First-principles data

CuGd5Sb3 (No. 193) was studied in GGA-PBE, where its magnetization M equals 4.19 Bohr magnetons per atom. LuHfNbO6 (Pc) was studied in HSE, where its calculated smallest direct gap equals 5.08 eV, its density equals 8.40 g/cm^3 and its ΔE vs. competing phases equals 52 meV atom⁻¹. Within mBJ, TiGeTeSe2 (Pnma) is found to have a calculated E_g^dir − E_g (mBJ) of 0.06 eV. Rb2NaCuCl6 (Fm-3m) was studied in r2SCAN+rVV10, where its mean atomic volume equals 25.1 Å³ per atom. Na5Bi4Se9 (C2/m) was studied in r²SCAN, where its density equals 5.77 g/cm^3, its ΔE vs. competing phases equals 37 meV atom⁻¹, its cohesive energy E_c equals 2.90 eV per atom and its Fermi-level density of states equals 0.51 per eV per atom. Within r²SCAN, RbLu3O4F2 (P-3m1) is found to have a density of 8.00 g/cm^3, a ΔE vs. competing phases of 138 meV atom⁻¹ and a cohesive energy E_c of 6.30 eV per atom. Within HSE, Li6CS (No. 123) is found to have a calculated E_gap of 1.51 eV. Within GGA-PBE, PtCa (No. 63) (spin polarization neglected) is found to have a calculated E_gap of 0.00 eV. Within r²SCAN, Pt5EuH3 (No. 183) is found to have a heat of formation of -0.34 eV per atom. Within GGA-PBE, silver(I,III) oxide (No. 221) is found to have a bulk modulus of 115 GPa. Within r²SCAN, CeNb2O6 (Cmmm) is found to have a density of 5.68 g/cm^3, a ΔE vs. competing phases of 33 meV atom⁻¹, a cohesive energy E_c of 6.92 eV per atom and a Fermi-level density of states of 0.28 per eV per atom. TaHfLuO6 (No. 8) was studied in HSE, where its calculated smallest direct gap equals 5.27 eV. LaEuIr4 (F-43m) was studied in r²SCAN, where its shear elastic modulus equals 55 GPa and its Young's modulus E equals 149 GPa. Co6W5Nb2 (No. 160) was studied in r²SCAN, where its mean atomic volume equals 13.3 Å³ per atom. Sc4I3Cl3 (Cm) was studied in r2SCAN+rVV10, where its heat of formation equals -1.59 eV per atom. TlNaTe2 (No. 122) was studied in r2SCAN+rVV10, where its shear elastic modulus equals 4 GPa and its Young's modulus E equals 11 GPa. Within HSE, ReAsBr (No. 216) is found to have a calculated E_gap of 1.11 eV. Ga2BePd (No. 63) was studied in r²SCAN, where its mean atomic volume equals 13.9 Å³ per atom. LiGaSe2 (I-42d) was studied in DD-RSH-CAM with spin-orbit coupling, where its calculated DD-RSH-CAM direct–fundamental gap difference E_g,dir − E_g equals 0.00 eV. BaSiF6 (F-43m) was studied in DD-RSH-CAM with spin-orbit coupling, where its calculated DD-RSH-CAM direct–fundamental gap difference E_g,dir − E_g equals 0.00 eV. Within r²SCAN, MoCrLiCl7 (No. 13) is found to have a heat of formation of -1.50 eV per atom. Within r²SCAN, β-silver mercury iodide is found to have an ion-clamped dielectric constant (r²SCAN) of 5.23. PbNaI3 (No. 161) was studied in r2SCAN+rVV10, where its density equals 5.06 g/cm^3, its ΔE vs. competing phases equals 29 meV atom⁻¹ and its cohesive energy E_c equals 2.72 eV per atom. ordered Zr0.5Ti0.5S (No. 187) was studied in r²SCAN, where its shear elastic modulus equals 97 GPa and its Young's modulus E equals 239 GPa. Within r²SCAN, BeAs2 (No. 141) is found to have a mean atomic volume of 18.8 Å³ per atom. Al3Pt2Fe (No. 164) was studied in r²SCAN, where its magnetization M equals 0.00 Bohr magnetons per atom. Within HSE, NbNaO2 (No. 194) is found to have a calculated E_gap of 2.30 eV. Within r2SCAN+rVV10, BiCs2Cl6 (No. 225) is found to have a density of 4.09 g/cm^3, a ΔE vs. competing phases of 10 meV atom⁻¹, a cohesive energy E_c of 3.01 eV per atom and a Fermi-level density of states of 0.48 per eV per atom. Within r²SCAN, ReF4 (C2/m) is found to have a magnetization M of 0.00 Bohr magnetons per atom. Within r²SCAN, UScO4 (No. 166) is found to have a calculated E_gap of 0.59 eV. Within r2SCAN+U, Co3P2O10H2 (No. 2) is found to have a density of 3.92 g/cm^3. Within GGA-PBE, Li2CuO4 (No. 10) is found to have a max. atomic moment of 0.28 Bohr magnetons, a magnetisation μ_0M of 0.00 T, a magnitude of the spin polarization at the Fermi level of 65 % and an E(lowest non-FM order) − E(FM) of -19 meV per magnetic atom.